Within DFT-HSE06, a Mg atom occupying a Si lattice site in 4H-SiC (4H polytype, charge 0, spin 1, on the quasi-cubic site of Si, about Cs symmetry, nucleus: C with 3 Si at 1.85 to 1.86 Å and 1 Mg at 2.15 Å, with the most spin) is found to have a carbon-13 contact hyperfine coupling of 21.2 MHz, a dipolar ¹³C hyperfine coupling constant T (A∥ = a$_{iso}$ + 2T) of 23.6 MHz, a local spin population from Voronoi analysis of 0.503 electrons, a site-projected net spin of s character (PAW sphere) of 0.015 electrons and a net p-electron spin within the atom's projector augmented-wave sphere of 0.270 electrons.
thermal ALD of TiSi2 on Si-terminated C54-TiSi2(111) from Ti(CH3)2Cp2, then SiHCl3, then H2 (doses: 10 Pa for 2 s then 100 Pa for 10 s then 100 Pa for 10 s, with 5 s purges) was studied in a mean-field microkinetic model on RPBE//rev-vdW-DF2 (worse than guessing on published processes) (remark: this model missed its lab check; the model has no sink for the precursor's carbon, so any that stays limits growth; saturation is unsure, as dense layers rebuild the surface; no growth of TiSi2; that may be false, as this functional puts deposition too far uphill; not yet steady), where its net areal density of Si atoms added per cycle at 300 °C equals -0.0078 atoms/nm², its net areal density of Ti atoms added per cycle at 300 °C equals 0.00 atoms/nm², its net areal density of Si atoms added per cycle at 400 °C equals 0.00 atoms/nm² and its net areal density of Ti atoms added per cycle at 400 °C equals -0.0092 atoms/nm².
Interstitial Ta in In4AsP3 (P-43m) (an ordered alloy, with the pure elements as reservoirs) was studied in DFT-HSE06 (remark: a lower state may be missing; an unsure finite-size correction; a hybrid suits this metal reservoir poorly; not checked against measurements), where its ΔE$_{f}$(q = +5) with the Fermi energy at the VBM equals 0.95 eV.
A free-standing 1.04 nm thick (100) film of AlRu (Pm$\bar{3}$m) (7 atomic layers, Al-terminated on both sides, ordered N adlayer of 5.6 atoms/nm² on the top surface, T = 300 K, transport along [010]) was studied in RPBE on rescaled r2SCAN geometries (remark: not checked against measurements), where its width-normalised Sharvin conductance G$_{Sh}$/W equals 7.65 G₀/nm, its specific ballistic conductance G$_{b}$/A equals 0.560 ×10¹⁵ S/m², its conductance per unit cross section relative to bulk in the ballistic limit equals 0.452, its electrical conductivity normalized to the bulk value for the same constant relaxation time equals 0.472 and its ballistic conductance normalized to the clean-film value in the same crystallographic direction equals 0.748.
CH$_{4}$O$_{3}$S (solvent: water) (singlet, protonated at sulfuryl O; ligand, in any protonation state: methanesulfonate) was studied in B3LYP-D4/C-PCM with no outer waters, where its length of the O–H bond to the most positive H atom equals 0.979 angstrom and its E$_{ZPE}$ equals 161.1 kJ/mol.
Within LAK on r2SCAN geometries, an In atom (with a share of the trapped electrons; neighbours O at 2.10, 2.12, 2.16 and 2.35 Å; nearest metal Ga at 2.74 Å; 1.77 Å from the defect) at an O vacancy holding one H (charge -1; as H on metal; the missing O was bonded to 1 In and 2 Ga; nearest metals Ga at 1.7 Å, In at 1.8 Å, Ga at 2.3 Å, Ga at 3.2 Å and Ga at 3.3 Å) in amorphous In-Ga-Zn oxide (In:Ga:Zn = 1:4:1) (remark: such values missed their lab check, which had only other elements; a learned potential made the glass; metals trap two of the electrons, and in HSE06 such forms are almost never as stable as charge +1) is found to have an indium-115 quadrupolar coupling C_Q of -145 MHz and a quadrupolar asymmetry of 0.57.
Within CCSD(T)//ωB97X-D3(BJ), the gas-phase dissociative ionization e⁻ + SiH3(Me-amd) → SiH3⁺ + Me-amd + 2 e⁻ (Me-amd: N,N'-dimethylacetamidinato) (remark: not checked against measurements) is found to have a thermochemical threshold at 0 K of 12.03 eV.
A S atom occupying an O lattice site complexed with a N atom occupying an O lattice site in quartz (SiO$_{2}$) (P3$_{2}$21) (charge +1, atom: Si with 3 O at 1.59 to 1.61 Å and 1 S at 2.29 Å, 2.3 Å from the defect) was studied in HSE06 ΔSCF on r2SCAN geometries (remark: such values missed their lab check; the frozen core may make Si's shifts 10 to 20% too large), where its Si 2p core-level binding energy shift from the defect-free crystal equals 1.06 eV.
the gas-phase ion-pair formation e⁻ + InH2(OH2) → InH2⁻ + H2O⁺ + e⁻ was studied in CCSD(T)//ωB97X-D3(BJ) (remark: not checked against measurements), where its thermochemical threshold at 0 K equals 11.47 eV.
a free-standing (111) film of 5 cation layers cut from monoclinic (P21/c) HfO2 (with 2 × (O replaced by NH) on each face per 49 Å² cell) was studied in LDA on r2SCAN+rVV10 geometries (remark: not checked against measurements), where its specific surface energy (mean of both faces, relative to the crystal and free NH3 and H2O at 0 K) equals 2.20 J m-2, its energy measured from bulk monoclinic (P21/c) and reservoirs of free NH$_{3}$ and H$_{2}$O at 0 K equals 667.3 meV per cation and its surface functionalization energy per O replaced by NH (from the bare film, reactant NH$_{3}$, byproduct H$_{2}$O, negative if downhill) equals 0.843 eV.
Within DFT-r2SCAN, a-InGaZnO (In:Ga:Zn = 2:1:2) with one O atom replaced by N (site-averaged value) (remark: a learned potential made the glass; not checked against measurements, and a related check on crystals missed; a single hole may be bound too weakly) is found to have a donor ionization energy (1+/0) of 0.57 eV, a (0/1−) acceptor level below the conduction band of 0.44 eV, a (1+/0) donor level above the valence band of 0.64 eV and an acceptor ionization energy (0/1−) of 0.76 eV.
Within ωB97M-V//r2SCAN+rVV10, the reaction Co(py)* + pyridine(g) → Co(py)2* (py = pyridine) at the added Co atom (originally bonded to 4 Cl) on CoCl$_{2}$(10$\bar{1}$4) plus one CoCl$_{2}$ unit (1.49 nm² supercell) (remark: not checked against measurements) is found to have a reaction energy for uptake of the ligand of -0.84 eV.
Within HSE06 ΔSCF on r2SCAN+rVV10 geometries, chlorinated α-Al2O3(0001), with 5.1 terminal Cl and 5.1 bridging OH per nm² (remark: its lab check passed, but had no case like this) is found to have an O 1s core-level binding energy of an interior atom about 6 Å below the surface (relative to vacuum, calibrated against one experimental peak) of 538.08 eV.
the reaction Ru(EtCp)* + O* → Ru(cyclo[C(CHCH3)CHCHCHCH])* + OH* on Ru(10-11) was studied in harmonic transition-state theory on rev-vdW-DF2 (remark: this method missed its lab check on barriers; the barrier may be too low, as DFT didn't follow the whole path), where its log10 of the forward rate constant in s⁻¹ at 200 °C, per site at unit coverages equals -1.3, its log10 of the forward rate constant in s⁻¹ at 300 °C, per site at unit coverages equals 1.2, its log10 of the forward rate constant in s⁻¹ at 400 °C, per site at unit coverages equals 3.0 and its log10(k$_{rev}$/s⁻¹) at 300 °C, per site at unit coverages equals 2.2.
An O atom (neighbours Ga at 1.85 Å (which has 4 O), Ga at 1.96 Å (4 O), In at 2.11 Å (6 O); 3.69 Å from the defect) at interstitial H (charge -1; as H on metal; nearest metals Zn at 1.6 Å, Ga at 1.8 Å, In at 3.1 Å, Ga at 3.2 Å and Ga at 3.2 Å) in a-In–Ga–Zn–O with cation ratio In:Ga:Zn = 1:2:1 was studied in LAK ΔSCF on r2SCAN geometries (remark: not checked against measurements; a learned potential made the glass; usually not the lowest form at this charge; without the cell's charged background, about 0.2 eV higher per unit of positive charge), where its O 1s core-level binding energy shift relative to the O average in the defect-free film equals -0.74 eV.
Within PBE0-D3(BJ), the gas-phase reaction TeH(NEtMe) → Te + HNEtMe is found to have an imaginary frequency of the transition state (absolute value) of 1430 cm-1, a d(Te-H) of the breaking bond in the transition state of 1.739 angstrom, a d(Te-N) of the breaking bond in the transition state of 2.166 angstrom and a transition-state N-H bond length (bond being formed) of 1.539 angstrom.
Within DFT-r2SCAN, an O vacancy capturing one H in amorphous In-Ga-O (In:Ga = 1:5) (total charge 0, r(H–Ga)₁ = 1.66 Å, r(H–Ga)₂ = 1.99 Å, r(H···O) = 2.37 Å to the nearest O) (remark: a learned potential made the glass) is found to have a Bader charge on H of -0.51 e.
Within HSE06 on r2SCAN geometries, a Zn atom (with a share of the trapped electrons; neighbours O at 1.92, 2.08 and 2.19 Å; nearest metal Ga at 2.41 Å; 2.47 Å from the defect) at interstitial H (charge -1; as a hydroxyl; nearest metals Zn at 2.5 Å, Zn at 2.6 Å, In at 2.6 Å, In at 2.8 Å and Ga at 2.9 Å) in InGaZnO$_{4}$ with an amorphous structure (remark: such values missed their lab check; a learned potential made the glass; metals trap two of the electrons, and in HSE06 such forms are almost never as stable as charge +1; includes a lasting rearrangement of the glass) is found to have a ⁶⁷Zn quadrupolar coupling constant C_Q of -29.6 MHz and a quadrupolar asymmetry of 0.43.
Within optB88-vdW//rev-vdW-DF2, Zr(N(CH3)2)Cp adsorbed on Si-terminated ZrSi2(021) (axes c < a < b) (remark: the same calculation in rev-vdW-DF2 missed its lab check) is found to have a ΔE$_{f}$ [Zr(s), CH$_{4}$(g), NH$_{3}$(g), H$_{2}$(g) reference] of 3.83 eV.
Within TASK, Al_In with added H near the a-Al$_{2}$O$_{3}$/a-In$_{3}$GaZn$_{2}$O$_{8}$ interface (d$_{int}$ = 0.1 Å (in a-Al$_{2}$O$_{3}$, from interface #1)) (remark: one site in one model; one charge is only metastable; the glass itself may hold the carrier; includes a wider rearrangement of the stack; the same calculation in HSE06 missed its lab check) is found to have a defect level (+1/-1) above E$_{V}$ of a-In$_{3}$GaZn$_{2}$O$_{8}$ of 2.51 eV.
Within DFT (LDA), an antiparallel bilayer of HfSe2 in AbC CbA stacking (under a vertical pressure of 4 GPa, sites lettered from the bottom, anions in capitals) (remark: not checked against measurements) is found to have a relative enthalpy H$_{rel}$ (reference: AbC AcB stacking) of 196.93 meV per unit cell and a spacing of the atomic planes bounding the van der Waals gap of 3.131 angstrom.
perovskite-structured BaTiO$_{3}$ ((111) film at 0% biaxial strain, space group Cm, pseudocubic axes a ≤ b ≤ c) was studied in PBEsol on r2SCAN+rVV10 geometries (remark: this method missed its lab check; functionals give different space groups), where its ε$_{∞}$ along a equals 6.00, its ε$_{∞}$ (E ∥ b) equals 5.90 and its ε$_{∞}$ (E ∥ c) equals 5.92.
the gas-phase electron-impact dissociative ionization TiHF$_{3}$ + e⁻ → H⁺ + TiF$_{3}$ + 2e⁻ was studied in ωB97M-V//ωB97X-D3(BJ) (remark: not checked against measurements), where its thermochemical threshold at 0 K equals 15.77 eV.
Within HSE06 on r2SCAN geometries, an H atom (neighbours Zn at 1.79 Å (which has 4 O), Zn at 1.93 Å (4 O); nearest O at 2.31 and 2.39 Å) with the most spin in its sphere at interstitial H (charge 0; as H on metal; nearest metals Zn at 1.8 Å, Zn at 1.9 Å, Zn at 2.8 Å, Zn at 3.1 Å and Ga at 3.3 Å) in amorphous GaZnO_x (Ga/Zn = 2/1) (remark: a learned potential made the glass; this form is never the stable one in HSE06) is found to have a spin-up minus spin-down s-electron count in the atomic PAW sphere of 0.266 electrons.